Calculated properties

With r2SCAN meta-GGA, we obtain for Nb₂W₃ (space group #139) a N(EF) with SOC of 0.45 per eV per atom and a cohesive energy per atom with spin-orbit coupling (SOC) of 7.14 eV/atom.
Calculations on LaRh2Pt (space group R-3m) with r2SCAN meta-GGA yield a N(EF) with SOC of 0.51 per eV per atom and a cohesive energy per atom with spin-orbit coupling (SOC) of 5.62 eV/atom.
With r2SCAN meta-GGA, we obtain for Hf₅Zr (space group #189) a N(EF) with SOC of 0.66 per eV per atom and a cohesive energy per atom with spin-orbit coupling (SOC) of 5.95 eV/atom.
With r2SCAN meta-GGA, we obtain for Hf₄FeZn₃ (space group #123) a N(EF) with SOC of 0.44 per eV per atom and a cohesive energy per atom with spin-orbit coupling (SOC) of 4.36 eV/atom.